First-principles data

alpha-Eu₂GeS₄ by r²SCAN and HSE06 (remark: signs depend on the cell's orientation) → piezoelectric coefficient d14 0.2 pC/N, piezoelectric coefficient d16 -3.1 pC/N, piezoelectric coefficient d21 2.3 pC/N, piezoelectric coefficient d22 -13.9 pC/N, piezoelectric coefficient d23 3.5 pC/N, piezoelectric coefficient d25 1.0 pC/N
wurtzite BAs (space group P63mc) by DFT-r2SCAN (remark: signs depend on the cell's orientation) → piezoelectric coefficient d15 1.0 pC/N, piezoelectric coefficient d31 0.5 pC/N, piezoelectric coefficient d33 -1.0 pC/N
Mg2HfSnO6 (space group R3) by DFT-r2SCAN (remark: signs depend on the cell's orientation) → piezoelectric coefficient d11 0.0 pC/N, piezoelectric coefficient d14 -0.3 pC/N, piezoelectric coefficient d15 2.9 pC/N, piezoelectric coefficient d22 1.3 pC/N, piezoelectric coefficient d31 -1.0 pC/N, piezoelectric coefficient d33 -0.9 pC/N
Mg2SnGeP4 (space group I-4) by DFT-r2SCAN (remark: signs depend on the cell's orientation) → piezoelectric coefficient d14 2.6 pC/N, piezoelectric coefficient d15 0.4 pC/N, piezoelectric coefficient d31 -0.2 pC/N, piezoelectric coefficient d36 3.7 pC/N
magnesium gallium aluminum oxide (MgGaAlO₄) (space group #91) by DFT-r2SCAN (remark: signs depend on the cell's orientation) → piezoelectric coefficient d14 -0.1 pC/N
F19 O5 V6 (space group #8) by r²SCAN+U+rVV10 and HSE06 (remark: signs depend on the cell's orientation) → piezoelectric coefficient d31 20.1 pC/N, piezoelectric coefficient d32 -13.4 pC/N, piezoelectric coefficient d33 10.4 pC/N, piezoelectric coefficient d35 3.1 pC/N
Mg3Te2Se (space group Cc) by r²SCAN+rVV10 and r²SCAN (remark: signs depend on the cell's orientation) → piezoelectric coefficient d11 3.5 pC/N, piezoelectric coefficient d12 -3.5 pC/N, piezoelectric coefficient d13 -0.1 pC/N, piezoelectric coefficient d15 4.8 pC/N, piezoelectric coefficient d24 5.3 pC/N, piezoelectric coefficient d26 -6.9 pC/N
hafnium iron ruthenium silicide (HfFeRuSi) (space group #216) by DFT-r2SCAN (remark: signs depend on the cell's orientation) → piezoelectric coefficient d14 2.6 pC/N
Ag2 Ge1 Hg1 S2 Te2 (space group #5) by r²SCAN+rVV10 and r²SCAN (remark: signs depend on the cell's orientation) → piezoelectric coefficient d34 -14.5 pC/N, piezoelectric coefficient d36 18.0 pC/N
digallium tritelluride (Ga₂Te₃) (space group #44) by r²SCAN+rVV10 and r²SCAN (remark: signs depend on the cell's orientation) → piezoelectric coefficient d15 5.8 pC/N, piezoelectric coefficient d24 7.2 pC/N, piezoelectric coefficient d31 1.0 pC/N, piezoelectric coefficient d32 1.8 pC/N, piezoelectric coefficient d33 1.9 pC/N
bismuth iron oxide (Bi₁₂FeO₂₀) (space group #23) by r²SCAN+U and HSE06 (remark: signs depend on the cell's orientation) → piezoelectric coefficient d14 -90.0 pC/N, piezoelectric coefficient d25 -60.0 pC/N, piezoelectric coefficient d36 -44.0 pC/N
lanthanum molybdenum oxide (La₃Mo₂O₁₀) (space group #1) by r²SCAN+U and HSE06 (remark: signs depend on the cell's orientation) → piezoelectric coefficient d11 -0.3 pC/N, piezoelectric coefficient d12 0.0 pC/N, piezoelectric coefficient d13 1.6 pC/N, piezoelectric coefficient d14 4.8 pC/N, piezoelectric coefficient d15 -4.1 pC/N, piezoelectric coefficient d16 8.0 pC/N
Ag1 Al1 S1 Te1 (space group #9) by r²SCAN+rVV10 and r²SCAN (remark: signs depend on the cell's orientation) → piezoelectric coefficient d31 -0.8 pC/N, piezoelectric coefficient d32 0.9 pC/N, piezoelectric coefficient d33 0.4 pC/N, piezoelectric coefficient d35 2.7 pC/N
F5 O1 V2 (space group #1) by r²SCAN+U and HSE06 (remark: signs depend on the cell's orientation) → piezoelectric coefficient d31 -2.5 pC/N, piezoelectric coefficient d32 -2.8 pC/N, piezoelectric coefficient d33 0.3 pC/N, piezoelectric coefficient d34 -1.7 pC/N, piezoelectric coefficient d35 0.2 pC/N, piezoelectric coefficient d36 2.6 pC/N
melilite-type Sr₂MnGe₂O₇ by r²SCAN+U and HSE06 (remark: signs depend on the cell's orientation) → piezoelectric coefficient d14 0.9 pC/N, piezoelectric coefficient d36 -1.9 pC/N
gadolinium yttrium oxide (Gd₃Y₁₃O₂₄) (space group #1) by r²SCAN and HSE06 (remark: signs depend on the cell's orientation) → piezoelectric coefficient d21 0.0 pC/N, piezoelectric coefficient d22 0.1 pC/N, piezoelectric coefficient d23 0.0 pC/N, piezoelectric coefficient d24 -0.1 pC/N, piezoelectric coefficient d25 0.0 pC/N, piezoelectric coefficient d26 0.0 pC/N
MgHgS2 (space group Cm) by DFT-r2SCAN (remark: signs depend on the cell's orientation) → piezoelectric coefficient d11 -8.1 pC/N, piezoelectric coefficient d12 5.0 pC/N, piezoelectric coefficient d13 3.7 pC/N, piezoelectric coefficient d15 -9.0 pC/N, piezoelectric coefficient d24 14.0 pC/N, piezoelectric coefficient d26 8.7 pC/N
As1 Co1 O4 (space group #109) by r²SCAN+U (remark: signs depend on the cell's orientation) → piezoelectric coefficient d15 -2.2 pC/N, piezoelectric coefficient d31 0.1 pC/N, piezoelectric coefficient d33 -0.1 pC/N
zinc indium telluride (Zn₅In₂Te₈) (space group #119) by r²SCAN+rVV10 and r²SCAN (remark: signs depend on the cell's orientation) → piezoelectric coefficient d15 0.2 pC/N, piezoelectric coefficient d31 -0.3 pC/N
As1 B1 F1 H4 N1 O4 (space group #9) by r²SCAN+rVV10 and r²SCAN (remark: signs depend on the cell's orientation) → piezoelectric coefficient d11 0.1 pC/N, piezoelectric coefficient d12 -0.6 pC/N, piezoelectric coefficient d13 -0.8 pC/N, piezoelectric coefficient d15 0.3 pC/N, piezoelectric coefficient d24 -0.4 pC/N, piezoelectric coefficient d26 -4.2 pC/N
intermetallic HoAuSn (space group #216) by DFT-r2SCAN (remark: signs depend on the cell's orientation) → piezoelectric coefficient d14 7.3 pC/N
FeInTeO6 (space group P42nm) by r²SCAN+U and HSE06 (remark: signs depend on the cell's orientation) → piezoelectric coefficient d15 -1.9 pC/N, piezoelectric coefficient d31 -0.1 pC/N, piezoelectric coefficient d33 0.2 pC/N
cadmium zinc sulfide (CdZn₂S₃) (space group #9) by DFT-r2SCAN (remark: signs depend on the cell's orientation) → piezoelectric coefficient d31 -1.5 pC/N, piezoelectric coefficient d32 -1.4 pC/N, piezoelectric coefficient d33 3.1 pC/N, piezoelectric coefficient d35 0.4 pC/N
barium germanate (BaGeO₃) (space group #19) by DFT-r2SCAN (remark: signs depend on the cell's orientation) → piezoelectric coefficient d14 -1.3 pC/N, piezoelectric coefficient d25 -0.2 pC/N, piezoelectric coefficient d36 -4.1 pC/N
yttrium oxyborate (Y₃BO₆) (space group #36) by DFT-r2SCAN (remark: signs depend on the cell's orientation) → piezoelectric coefficient d15 0.5 pC/N, piezoelectric coefficient d24 -8.8 pC/N, piezoelectric coefficient d31 -0.9 pC/N, piezoelectric coefficient d32 -3.9 pC/N, piezoelectric coefficient d33 -0.1 pC/N
Al2 Ba1 O7 Sb2 (space group #155) by DFT-r2SCAN (remark: signs depend on the cell's orientation) → piezoelectric coefficient d11 -3.8 pC/N, piezoelectric coefficient d14 -1.3 pC/N
strontium magnesium zirconium sulfide (Sr₂MgZrS₅) (space group #36) by DFT-r2SCAN (remark: signs depend on the cell's orientation) → piezoelectric coefficient d15 17.8 pC/N, piezoelectric coefficient d24 6.1 pC/N, piezoelectric coefficient d31 -2.4 pC/N, piezoelectric coefficient d32 -0.1 pC/N, piezoelectric coefficient d33 20.2 pC/N
Al2 Se2 Te2 Zn1 (space group #1) by r²SCAN+rVV10 and r²SCAN (remark: signs depend on the cell's orientation) → piezoelectric coefficient d31 0.0 pC/N, piezoelectric coefficient d32 0.1 pC/N, piezoelectric coefficient d33 -0.1 pC/N, piezoelectric coefficient d34 -0.4 pC/N, piezoelectric coefficient d35 -0.9 pC/N, piezoelectric coefficient d36 2.7 pC/N
TiVO4 (space group Cm) by r²SCAN+U and HSE06 (remark: signs depend on the cell's orientation) → piezoelectric coefficient d31 1.6 pC/N, piezoelectric coefficient d32 -2.3 pC/N, piezoelectric coefficient d33 -3.9 pC/N, piezoelectric coefficient d35 1.0 pC/N
MgZn7O8 (space group P3m1) by DFT-r2SCAN (remark: signs depend on the cell's orientation) → piezoelectric coefficient d15 -12.4 pC/N, piezoelectric coefficient d22 0.2 pC/N, piezoelectric coefficient d31 -6.0 pC/N, piezoelectric coefficient d33 12.4 pC/N
manganese iron titanium oxide (MnFeTi₂O₆) (space group #1) by PBEsol+U (remark: signs depend on the cell's orientation) → piezoelectric coefficient d11 -0.7 pC/N, piezoelectric coefficient d12 0.0 pC/N, piezoelectric coefficient d13 0.0 pC/N, piezoelectric coefficient d14 2.5 pC/N, piezoelectric coefficient d15 -1.5 pC/N, piezoelectric coefficient d16 1.0 pC/N
BaSrPdO3 (space group Imm2) by DFT-r2SCAN (remark: signs depend on the cell's orientation) → piezoelectric coefficient d15 9.1 pC/N, piezoelectric coefficient d24 1.9 pC/N, piezoelectric coefficient d31 -0.6 pC/N, piezoelectric coefficient d32 0.7 pC/N, piezoelectric coefficient d33 -1.3 pC/N